Sc<sub>2</sub>Ge<sub>2</sub>Te<sub>5</sub> (P-3m1); rev-vdW-DF2; cell parameter a: 4.169 angstrom; c: 17.06 angstrom
Zr2PtZn (P4mm); SevenNet-l3i5 (machine-learned potential); enthalpy of formation: -0.6 eV per atom
In4AsP3 (P-43m), Ge substituting for P, 1 in 12; vdW-DF-cx (remark: doubtful: it includes the strain energy of another functional's geometry); substitution energy: 1.2 eV
Ti<sub>3</sub>Hf<sub>2</sub>CN<sub>4</sub> (R-3m), neutral antisite Hf on the Ti sublattice (site 1 of 2), vs. pure elements, 40 atoms/cell; r2SCAN meta-GGA (remark: doubtful); defect formation energy: 0.0 eV
HgCdSSe (11-20) (R3m), 8.5 Å thick; HSE03; EA: 4.4 eV
Bi<sub>2</sub>LiKO<sub>6</sub> (R3), neutral antisite Li on the Bi sublattice (site 2 of 2), vs. pure elements, 30 atoms/cell; GGA-PBEsol (remark: doubtful); defect formation energy: 0.8 eV
TaW (Ama2); GGA-PBEsol; density of states N(E) averaged over approximately E<sub>F</sub> ± 0.4 eV: 0.871 states/eV per atom
MnLiAs (100) (P4/nmm), 7.6 Å thick; GGA-PBE (remark: not the ground state); density of states N(E) averaged over approximately E<sub>F</sub> ± 0.2 eV: 0.501 states/eV per atom; electron spin polarization in an energy window around E<sub>F</sub>: -0.60 %; largest atomic spin magnetic moment: 2.947 Bohr magnetons
Sn<sub>2</sub>Ge<sub>2</sub>Se<sub>3</sub>S<sub>5</sub>, freestanding sheet; SCAN (remark: doubtful: it includes the strain energy of another functional's geometry); alloy formation energy referenced to the corresponding SnGeSe<sub>4</sub> and SnGeS<sub>4</sub> sheets: -1.212 meV atom⁻¹
MoN (11-20) (P6<sub>3</sub>/mmc), 5.7 Å thick; GGA-PBE; E<sub>vac</sub> − E<sub>F</sub>: 4.2 eV [expt.: MoN (phase not stated): work function 5.33 eV (capacitor top electrode material)]
Al<sub>3</sub>NP<sub>2</sub> (P3m1), neutral interstitial Li atom, vs. pure elements, 24 atoms/cell; GGA-PBE (remark: doubtful: it includes the strain energy of another functional's geometry); defect formation energy: 0.0 eV
W<sub>2</sub>Nb (I4/mmm); GGA-PBE; enthalpy of formation: -0.1 eV per atom